Simulation summary

| Formula | Space group | Case | Functional | Remark | As 3d XPS chemical shift relative to the defect-free host [eV] |
|---|---|---|---|---|---|
| zinc-blende GaAs | F-43m | Mg on Ga's site next to a vacancy of As, charge 0, atom: As with 3 Ga at 2.42 to 2.44 Å and 1 Mg at 2.60 Å, 2.6 Å from the defect | PBEsol ΔSCF on r2SCAN geometries | such values missed their lab check; one k-point can split like atoms by about 0.3 eV | -0.40 |